When ordered Cs0.5K0.5NaS in P4mm is calculated with LDA, the calculated smallest direct gap is 2.151 eV.
When CsKPdH2 in I4mm is calculated with LDA, the calculated smallest direct gap is 1.157 eV.
When ordered Cd0.25Hg0.25Zn0.5Te in I-4 is calculated with HSE06, the calculated smallest direct gap is 1.358 eV and the hole effective mass (harmonic mean over directions) is 0.191 m_0.
We ran mTASK on zinc telluride (ZnTe) (-1.2% uniaxial strain along [001]) and found that its calculated smallest direct gap is 2.625 eV. In experiments on unstrained ZnTe (F-43m), the band gap is 2.2 eV (approximate).